Simulation summary

A Zn atom (bonded to 4 O at 1.90 to 2.14 Å) in underdense amorphous InGaZnO$_{4}$ of density 5.24 g/cm³ (defect-free, quenched sample 7) was studied in LAK on r²SCAN geometries (remark: such values missed their lab check; a learned potential made the glass), where its zinc-67 quadrupolar coupling C_Q equals -22.6 MHz.
A Zn atom (neighbours O at 1.92, 1.92, 2.02 and 2.09 Å; nearest metal Zn at 2.98 Å; 2.65 Å from the defect) at interstitial H (charge +1; as a hydroxyl; nearest metals In at 2.6 Å, Zn at 2.7 Å, In at 2.7 Å, In at 2.7 Å and In at 2.8 Å) in amorphous phase of In-Ga-Zn-O with 2:1:2 cation stoichiometry was studied in LAK on r²SCAN geometries (remark: such values missed their lab check; a learned potential made the glass), where its zinc-67 quadrupolar coupling C_Q equals -26.9 MHz and its η$_{Q}$ equals 0.82.
A Zn atom (bonded to 4 O; 3.09 Å from the defect) at an O vacancy holding two H (charge 0; as two H on metals; the missing O was bonded to 2 Ga and 2 Zn; nearest metals Ga at 1.9 Å, Zn at 2.3 Å, Zn at 2.7 Å, Zn at 3.0 Å and Ga at 3.0 Å) in amorphous Ga-Zn oxide (Ga:Zn = 1:1) was studied in r²SCAN (remark: such values missed their lab check; a learned potential made the glass), where its zinc-67 quadrupolar coupling C_Q equals 15.3 MHz and its η$_{Q}$ equals 0.50.
A Zn atom (bonded to 5 O; 3.81 Å from the defect) at an O vacancy holding one H (charge -1; as H on metal; the missing O was bonded to 2 Ga and 1 Zn; nearest metals Ga at 1.8 Å, Zn at 2.0 Å, Ga at 2.4 Å, Zn at 2.5 Å and Zn at 3.1 Å) in amorphous phase of In-Ga-Zn-O with 1:3:6 cation stoichiometry was studied in HSE06 on r²SCAN geometries (remark: such values missed their lab check; a learned potential made the glass; it may ionize in a larger cell; metals trap two of the electrons, and in HSE06 such forms are almost never as stable as charge +1), where its zinc-67 quadrupolar coupling C_Q equals 20.4 MHz.
A Zn atom (neighbours O at 1.85, 1.89 and 1.94 Å; nearest metal Zn at 2.93 Å; 2.16 Å from the defect) at an O vacancy (charge +2; the missing O was bonded to 1 In and 3 Zn; nearest metals Zn at 2.0 Å, Zn at 2.2 Å, Zn at 2.5 Å, In at 2.6 Å and Zn at 3.4 Å) in non-crystalline In-Zn oxide of metal composition In:Zn = 1:1 was studied in LAK on r²SCAN geometries (remark: such values missed their lab check; a learned potential made the glass), where its zinc-67 quadrupolar coupling C_Q equals 53.4 MHz and its η$_{Q}$ equals 0.30.
A Zn atom (bonded to 4 O at 1.87 to 2.09 Å) in non-crystalline In-Zn oxide of metal composition In:Zn = 1:3 (defect-free, quenched sample 1) was studied in HSE06 on r²SCAN geometries (remark: such values missed their lab check; a learned potential made the glass; the sign means little, as η is near 1), where its zinc-67 quadrupolar coupling C_Q equals -21.3 MHz.
Within r²SCAN, a Zn atom (bonded to 4 O at 1.91 to 2.09 Å) in amorphous In-Ga-Zn oxide (In:Ga:Zn = 1:1:2) (defect-free, quenched sample 4) (remark: such values missed their lab check; a learned potential made the glass) is found to have a zinc-67 quadrupolar coupling C_Q of 26.3 MHz and a η$_{Q}$ of 0.51.
Within HSE06 on r²SCAN geometries, a Zn atom (bonded to 4 O; 3.25 Å from the defect) at interstitial H (charge -1; as a hydroxyl; nearest metals Zn at 2.5 Å, Zn at 2.7 Å, Zn at 2.8 Å, Ga at 2.9 Å and Ga at 3.0 Å) in non-crystalline Ga-Zn oxide of metal composition Ga:Zn = 1:2 (remark: such values missed their lab check; a learned potential made the glass; it may ionize in a larger cell; metals trap two of the electrons, and in HSE06 such forms are almost never as stable as charge +1) is found to have a zinc-67 quadrupolar coupling C_Q of -21.8 MHz.